La3Pt2Pd2Ge4 [Immm], neutral Pt-on-Ge antisite (3-fold site), 33-atom cell, from the pure elements / r²SCAN+SOC (remark: doubtful: it includes the strain energy of another functional's geometry) / E$_{f}$ 0.17 eV
NbPdCu$_{4}$ [F$\bar{4}$3m], neutral Nb-site vacancy, 24-atom supercell, referenced to the pure elements / GGA-PBEsol / E$_{f}$ 2.12 eV
Hf$_{5}$VC$_{2}$N$_{4}$ [P3m1], neutral N-site vacancy (site 4 of 4), 48-atom supercell, referenced to the pure elements / r²SCAN+rVV10 / E$_{f}$ 2.26 eV
Nb$_{2}$WMoSe$_{8}$ [P3m1], neutral Se-site vacancy (site 7 of 8), 36-atom supercell, referenced to the pure elements / r²SCAN (remark: doubtful: it includes the strain energy of another functional's geometry) / E$_{f}$ 2.34 eV
Hf$_{2}$ZrSn$_{2}$S$_{10}$ [Cm], neutral S-site vacancy (site 3 of 10), 30-atom supercell, referenced to the pure elements / SevenNet-0+D3(BJ) (machine-learned potential) / E$_{f}$ 2.22 eV
Ga$_{4}$NP$_{2}$As [Pm], neutral P-site vacancy (site 1 of 2), 32-atom supercell, referenced to the pure elements / r²SCAN / E$_{f}$ 2.97 eV
TiSnS$_{2}$Se$_{2}$ [P$\bar{3}$m1], neutral Se-site vacancy, 54-atom supercell, referenced to the pure elements / DFT-LDA / E$_{f}$ 0.84 eV
MoFePt$_{14}$ [P4/mmm], neutral Mo-on-Pt antisite defect (site 3 of 5), 32-atom supercell, referenced to the pure elements / r²SCAN / E$_{f}$ -0.97 eV
YSc$_{2}$In$_{3}$N$_{6}$ [Cm], neutral N-site vacancy (next to 3 In, 2 Sc and 1 Y), 24-atom supercell, referenced to the pure elements / GGA-PBEsol (remark: doubtful) / E$_{f}$ 2.42 eV
SrMgCu$_{2}$ [P6$_{3}$/mmc], neutral Sr-site vacancy, 32-atom supercell, referenced to the pure elements / r²SCAN / E$_{f}$ 2.58 eV
TiAgAl$_{3}$ [R3m], neutral Al-on-Ti antisite defect, 35-atom supercell, referenced to the pure elements / GGA-PBEsol / E$_{f}$ -0.18 eV
SrLaAgS$_{2}$Te [Cmcm], neutral interstitial S, 36-atom supercell, referenced to the pure elements / PBEsol+D3(BJ) (remark: doubtful: it includes the strain energy of another functional's geometry) / E$_{f}$ -0.31 eV
Mg$_{2}$CdZn$_{5}$O$_{8}$ [P3m1], neutral Cd-on-Mg antisite defect (site 2 of 2), 48-atom supercell, referenced to the pure elements / MACE-MPA-0 (machine-learned potential) / E$_{f}$ 3.43 eV
V$_{2}$W [I4/mmm], neutral W-site vacancy, V-rich case, periodic cell with 27 atoms / HSE (remark: doubtful: it includes the strain energy of another functional's geometry) / E$_{f}$ 3.33 eV
Ga$_{7}$P$_{2}$As$_{5}$ [I$\bar{4}$m2], neutral As-site vacancy (site 2 of 3), 28-atom supercell, referenced to the pure elements / GGA-PBEsol / E$_{f}$ 2.77 eV
Ba$_{2}$AuGa$_{3}$Ge$_{4}$ [P$\bar{4}$m2], neutral Au-on-Ga antisite defect (5-fold site), 40-atom supercell, referenced to the pure elements / rev-vdW-DF2 (remark: doubtful: it includes the strain energy of another functional's geometry) / E$_{f}$ -0.59 eV
SnGe$_{6}$Se$_{3}$Te$_{4}$ [Cm], neutral Ge-on-Se antisite defect (site 1 of 3), 56-atom supercell, referenced to the pure elements / PET-OMAD-S (machine-learned potential) / E$_{f}$ 1.22 eV
In4Ga3AlP8 [Cm], neutral Ga vacancy (site 1 of 2), 32-atom cell, from the pure elements / r²SCAN (remark: doubtful) / E$_{f}$ 4.50 eV
Sc$_{3}$RhGa$_{2}$ [P4/mmm], neutral Ga-site vacancy, 24-atom supercell, referenced to the pure elements / HSE (remark: doubtful: it includes the strain energy of another functional's geometry) / E$_{f}$ 1.31 eV
KNaTeBr$_{6}$ [P312], neutral interstitial Ar atom, 27-atom supercell, referenced to the pure elements / r²SCAN+D3(BJ) / E$_{f}$ 0.35 eV
KBO2 [R-3c], neutral O vacancy (4-fold site), 48-atom cell, from the pure elements / GGA-PBEsol / E$_{f}$ 5.54 eV
Sc$_{2}$Rh$_{5}$P$_{2}$ [P4/mmm], neutral Sc-on-P antisite defect, 36-atom supercell, referenced to the pure elements / rVV10 (remark: doubtful: it includes the strain energy of another functional's geometry) / E$_{f}$ 2.81 eV
BaGa [I4/mmm], neutral Ba-site vacancy (12-fold site), Ba-rich case, periodic cell with 64 atoms / GGA-PBEsol / E$_{f}$ 1.72 eV
Hf$_{3}$GaN [Cmcm], neutral interstitial Hf, 30-atom supercell, referenced to the pure elements / HSE (remark: doubtful: it includes the strain energy of another functional's geometry) / E$_{f}$ 7.04 eV
In3Ga3P2As4 [P1], neutral In-on-As antisite (site 1 of 4), 24-atom cell, from the pure elements / HSE (remark: doubtful: it includes the strain energy of another functional's geometry) / E$_{f}$ 2.46 eV
BaInAuGe$_{2}$ [I4mm], neutral Au-site vacancy, 25-atom supercell, referenced to the pure elements / PET-MAD-S 1.6 (machine-learned potential) / E$_{f}$ 1.62 eV
CsCu$_{4}$Se$_{3}$ [P4/mmm], neutral Se-site vacancy (4-fold site), 32-atom supercell, referenced to the pure elements / SOGGA (remark: doubtful: it includes the strain energy of another functional's geometry) / E$_{f}$ 2.53 eV
Y3CuO [Cmcm], neutral O vacancy, 30-atom cell, from the pure elements / MACE-MPA-0 (machine-learned potential) / E$_{f}$ 5.99 eV
HfPdZn$_{4}$ [P6/mmm], neutral interstitial N atom, 36-atom supercell, referenced to the pure elements / GGA-PBEsol / E$_{f}$ -0.58 eV
SnGe7Se7Te [Pmm2], neutral Ge vacancy (site 1 of 5), 32-atom cell, from the pure elements / PET-OMAD-S (machine-learned potential) (remark: doubtful: the cells may differ in a second way, such as a distortion that only some of them made, so their differences needn't come from the stated change) / E$_{f}$ 0.18 eV
CuSnSb [P3m1], neutral Sn-site vacancy, 27-atom supercell, referenced to the pure elements / optB88-vdW (remark: doubtful: it includes the strain energy of another functional's geometry) / E$_{f}$ 1.02 eV
SrMg$_{11}$Ni [C2/m], neutral Mg-on-Ni antisite defect, 52-atom supercell, referenced to the pure elements / SevenNet-l3i5 (machine-learned potential) / E$_{f}$ 0.23 eV